compound & symmetry & theory & isochoric specific heat at 298 K [J/(g K)] \\
\hline
Rb2PdI2Br4 & I4/mmm & r2SCAN+rVV10 & 0.258 \\
triclinic InPO$_{4}$·H$_{2}$O & P$\bar{1}$ & r2SCAN meta-GGA & 0.578 \\
β-lithium orthotantalate & - & r2SCAN meta-GGA & 0.563 \\
TbTaO4 & C2/c & r2SCAN meta-GGA & 0.281 \\
orthorhombic Zr$_{2}$ZnSrN$_{4}$ & Cmcm & r2SCAN meta-GGA & 0.406 \\
CaLa2Te4 & I-42d & r2SCAN+rVV10 & 0.206 \\
orthorhombic GaMgF$_{5}$ & C222$_{1}$ & r2SCAN meta-GGA & 0.745 \\
monoclinic AlGaMgTe$_{2}$Se$_{2}$ & C2 & r2SCAN+rVV10 & 0.304 \\
CuAlP2S6 & R3 & r2SCAN+rVV10 & 0.607 \\
Li2CoSiO4 & Pna21 & r2SCAN+U & 0.823 \\
monoclinic KH$_{2}$PO$_{3}$S & Cm & r2SCAN meta-GGA & 0.771 \\
tetragonal AlIn$_{4}$AgTe$_{8}$ & P$\bar{4}$2m & r2SCAN+rVV10 & 0.209 \\